Computed values

Q: What does GGA-PBEsol give for ScCo5Si2 (space group P4/mmm)?
A: The crystal density is 7.31 g/cm³, the decomposition energy ΔE$_{d}$ (compound minus competing phases) is 131 meV per atom and the electronic DOS g(E$_{F}$) is 0.91 per eV per atom.

Task: estimate the HSE06 hybrid DFT result for rhombohedral Ba2 Ni1 O6 Th1 (space group R-3m).
Answer: calculated minimum direct band gap 2.63 eV

Task: estimate the HSE06 hybrid DFT result for Na2CdTe2 (space group Ibam).
Answer: calculated electronic band gap 2.23 eV

Q: What does r2SCAN meta-GGA give for monoclinic Ba3 Fe1 N4 Ti1 (space group P2/c)?
A: The magnetization M is 0.00 Bohr magnetons per atom.